Compound & System & Functional & Remark & Surface stress f along the 8.81 Å cell axis (f > 0 for tension) [N/m] & Surface stress component perpendicular to the 8.81 Å axis (positive in tension) [N/m] & Magnitude of the surface stress f_xy (x along the 8.81 Å cell edge) [N/m] \\
\hline
free-standing rutile (P42/mnm) GeO₂(101) slab with 6 cation layers & 2×1 cell, with 1 H2O taken up on each face per 46 Å² cell & r2SCAN+rVV10 & not checked against measurements & 1.15 & 2.37 & 0.00 \\